## SrCrF8 (P2/m)
r²SCAN+rVV10 results
maximum atomic magnetic moment μ_max: 0.63 Bohr magnetons
saturation magnetisation μ_0M_s: 0.10 T
magnitude of the spin polarisation of the Fermi-level density of states: 41 %

## CsAu2F7 (P1, triclinic)
DFT (r2SCAN) results
volume: 19.2 Å^3/atom

## Mg6IrAl2 (P-62m)
DFT (r2SCAN) results
calculated band gap E_g: 0.00 eV

## Li2TbO2 (I4/mmm, tetragonal)
DFT (r2SCAN) results
formation energy per atom: -2.16 eV per atom

## rock salt lanthanum monoxide
anisotropic Eliashberg theory in r²SCAN results
anisotropic Eliashberg T_c (r2SCAN): 12.6 K

## RbNbB2O6 (Cc, monoclinic)
DFT (r2SCAN) results
hydrostatic charge constant (d_h): 9.3 pC/N
maximum shear piezoelectric coefficient: 23.1 pC/N
maximum thickness-shear electromechanical coupling coefficient k²: 19.2 %

## BaSrCdSb2 (Cmc21)
the Wannier-Mott model (on r²SCAN's masses and permittivity) results
exciton Bohr radius (Wannier-Mott model): 44.6 Å
exciton binding energy in the hydrogenic Wannier model: 0.016 eV

## HgRh2S4 (Fd-3m)
DFT (r2SCAN) results
volume: 19.0 Å^3/atom

## Th2Ge (I4/mcm, tetragonal)
linear response in PBEsol results
electron-phonon coupling strength: 0.31

## lead hafnate (R3c, rhombohedral)
DFT (r2SCAN) results
hydrostatic charge constant (d_h): 44.7 pC/N
minimum principal strain per unit electric field along the polar axis: 9.2 pC/N
maximum shear piezoelectric coefficient: 83.3 pC/N
maximum thickness-shear electromechanical coupling coefficient k²: 35.1 %

## Tl2MgCl4 (I4/mmm)
r²SCAN+rVV10 results
calculated density: 5.03 g/cc
energy above the convex hull of competing phases: 20 meV per atom
E_coh per atom: 3.33 eV per atom

## La3Ru (Pnma, orthorhombic)
PBEsol, harmonic results
lowest Γ-point optical phonon frequency (PBEsol, negative if imaginary): 12 cm-1
GGA-PBEsol frequency of the top Gamma-point phonon excluding the LO shift: 135 cm-1
lowest cell-doubling zone-boundary phonon frequency from PBEsol (imaginary frequencies given as negative): 22 cm-1
PBEsol frequency of the most unstable phonon mode (negative, or 0 if no mode is unstable): 0 cm-1
PBEsol highest phonon frequency ω_max: 139 cm-1
⟨ω_ph⟩ from PBEsol: 73 cm-1

## PbAcO2Cl (Cmcm, orthorhombic)
hybrid DFT (HSE06) results
calculated band gap E_g: 3.99 eV

## GeBrCl4 (P-3, trigonal)
optB86b-vdW results
magnetic moment: 0.00 Bohr magnetons per atom

## Na2YbHgAs2 (Pmc2_1, orthorhombic)
DFT (r2SCAN) results
magnetic moment: 0.00 Bohr magnetons per atom

## NaLiS (Pnma, orthorhombic)
r²SCAN+rVV10 results
volume: 16.8 Å^3/atom